Computed values

Q: What does HSE06 hybrid DFT give for Mo₃W₅N₈ in C2/m (remark: doubtful: it includes the strain energy of another functional's geometry)?
A: The ΔH_mix relative to MoN (P63/mmc) and WN (P63/mmc) is 2.693 meV/atom.